DFT results

HSE06+D3(BJ) run on AgS2 (Fmmm), sheet, 2 layers finished: electron affinity (EA) = 5.4 eV
r2SCAN run on RuCo2NiAl4 (P4/mmm), neutral vacancy on the Al sublattice (V(Al)), 32-atom simulation cell (remark: doubtful: the average over energy may be far from the value at the Fermi level itself, and can even change the other way) finished: average DOS within approximately ±0.4 eV of the Fermi level = 0.482 states/eV per atom
PBEsol run on CoNiCu2 (P3m1), (11-20) surface, 6.2 Å film finished: average DOS within approximately ±0.2 eV of the Fermi level = 0.911 states/eV per atom, spin polarization around the Fermi energy = -63.31 %, maximum site-projected spin moment = 1.881 Bohr magnetons
PBEsol run on TaCoTe5 (Cmcm), freestanding sheet, 1 ML finished: average DOS within approximately ±0.2 eV of the Fermi level = 0.607 states/eV per atom
r2SCAN run on ordered W0.5Mo1.5C (P2), neutral interstitial Mo (Mo(i)), 24-atom simulation cell finished: average DOS within approximately ±0.4 eV of the Fermi level = 0.498 states/eV per atom
HSE06 run on CaAu2AgAl2 (11-20) surface (P-3m1), 8.9 Å thick (remark: doubtful: it includes the strain energy of another functional's geometry) finished: specific surface energy = 1.0 J/m²
OFR2 run on Ga3BN2As2 (Cm), neutral vacancy on the Ga sublattice (V(Ga)) (site 3 of 3), 32 atoms per supercell, pure elements as reference (remark: doubtful: it includes the strain energy of another functional's geometry) finished: E_form = 1.0 eV
r2SCAN run on Mg2Pd4Pt2B (I4/mmm) finished: average DOS within approximately ±0.4 eV of the Fermi level = 0.468 states/eV per atom, mixing energy relative to Mg2Pt6B and Mg2Pd6B in the Fm-3m structure = -17.75 meV per atom
r2SCAN run on silicon monotelluride (P-3m1), freestanding sheet, 4 layers thick finished: WF = 3.9 eV
rev-vdW-DF2 run on rock-salt TiC (Fm-3m), Ge substituting for Ti, 1 in 16 finished: average DOS within approximately ±0.4 eV of the Fermi level = 0.182 states/eV per atom
HSE06 run on CaNb3O6 (Immm) (remark: doubtful: the cell isn't fully relaxed) finished: average DOS within approximately ±0.4 eV of the Fermi level = 0.200 states/eV per atom
LDA run on ZrInSb2 (Amm2), substitutional Y impurity at the Zr site (Y(Zr)), 1/6 substitution finished: average DOS within approximately ±0.4 eV of the Fermi level = 0.408 states/eV per atom
PBEsol+D3 run on SnGeSb4Te8 (Pm) (remark: doubtful: it includes the strain energy of another functional's geometry) finished: heat of formation = -0.1 eV/atom
SCAN run on CdSiSb2 (110) surface (I-42d), 9.0 Å thick finished: electron affinity (EA) = 4.4 eV
DD-r²SCANH run on Sc3AlO6 (Cmc2_1), substitutional S impurity at the O site (S(O)) (site 2 of 4), dopant: S, 8.33% finished: calculated widest DOS gap near the Fermi level EF = 6.176 eV, calculated HOMO-LUMO energy gap ΔEHL = 6.176 eV
r²SCAN+rVV10 run on Ag3Te2 (P2), substitutional In impurity at the Ag site (In(Ag)) (10-fold site), 1/18 substitution finished: average DOS within approximately ±0.4 eV of the Fermi level = 0.412 states/eV per atom
HISS run on Sc5ZrAu4 (P4/mmm) finished: average DOS within approximately ±0.2 eV of the Fermi level = 0.535 states/eV per atom
r²SCAN+SOC run on BaS3 (Aea2) finished: heat of formation = -1.3 eV/atom
r2SCAN run on TaMn3Ni12 (P4/mmm), substitutional Fe impurity at the Ni site (Fe(Ni)) (site 3 of 5), dopant: Fe, 4.17% finished: average DOS within approximately ±0.4 eV of the Fermi level = 0.563 states/eV per atom, spin polarization around the Fermi energy = -21.60 %, total spin moment ms of the cell = 34.34 Bohr magnetons, maximum site-projected spin moment = 3.688 Bohr magnetons
WC run on zinc-blende aluminum phosphide (F-43m), substitutional vanadium impurity at the Al site, 1/27 substitution (remark: doubtful: it includes the strain energy of another functional's geometry) finished: substitutional energy = 1.7 eV
PET-MAD-S 1.6 (machine-learned potential) run on kesterite-type copper zinc germanium selenide finished: Hill shear modulus = 27.15 GPa, modulus of elasticity (Hill average) = 71.10 GPa, stiffness matrix element C11 = 84.06 GPa, stiffness matrix element C12 = 50.95 GPa, stiffness matrix element C13 = 51.39 GPa, stiffness matrix element C33 = 83.36 GPa
PBEsol run on Nb3MoCo3 (P6mm) finished: average DOS within approximately ±0.4 eV of the Fermi level = 1.007 states/eV per atom, Hill shear modulus = 126.9 GPa, modulus of elasticity (Hill average) = 323.8 GPa, maximum phonon frequency at Γ (simulation cell) = 361.6 cm^-1, Poisson's ratio (Hill) = 0.276, longitudinal wave speed cL in a polycrystal = 6.583 km s⁻¹
PBEsol run on Mg3In2Ga, (010) film, about 14 Å thick ({110} on the underlying tetragonal axes), with Al for the outermost Ga finished: WF = 3.9 eV
rMS-RPBEl run on ScFeAl2 (P4/mmm) finished: net magnetization = 0.7 μB per atom
HSE06 run on SrFeO6I (11-20) surface (P312), 7.8 Å thick (remark: not the ground state; doubtful: two programs disagree under PBEsol) finished: specific surface energy = 1.4 J/m²
LDA run on RbBr4 (P1), substitutional Ba impurity at the Rb site (Ba(Rb)) (9-fold site), 1/6 substitution finished: calculated widest DOS gap near the Fermi level EF = 0.965 eV, calculated HOMO-LUMO energy gap ΔEHL = 0.148 eV
PET-OMAD-S (machine-learned potential) run on BaMoSbO6 (P312) finished: stiffness matrix element C44 = 29.45 GPa, Poisson's ratio (Hill) = 0.337, longitudinal wave speed cL in a polycrystal = 4.634 km s⁻¹, shear sound speed (polycrystalline) = 2.296 km s⁻¹, Debye temperature from elastic wave velocities = 306.0 K
mBEEF run on TiRuAl5 (P4/mmm), neutral vacancy on the Ti sublattice (V(Ti)), 28 atoms per supercell, pure elements as reference (remark: doubtful: it includes the strain energy of another functional's geometry) finished: E_form = 1.6 eV
r²SCAN-L run on BaCdO2 (Pnma), (001) surface, 17.9 Å film finished: valence band maximum below the vacuum level = 5.2 eV
PBEsol+D3 run on Ga8Se3S5 (P1), neutral Ga vacancy (site 1 of 8), 32-atom cell finished: calculated widest DOS gap near the Fermi level EF = 0.752 eV, calculated HOMO-LUMO energy gap ΔEHL = 0.000 eV
r2SCAN run on Pu2O2S (P-3m1), (10-11) surface, 8.8 Å film (remark: doubtful: the cell isn't fully relaxed) finished: net magnetization = 2.0 μB per atom
PBEsol run on Ta4AuSiC2 (11-20) surface (P-6m2), 6.3 Å thick finished: WF = 4.0 eV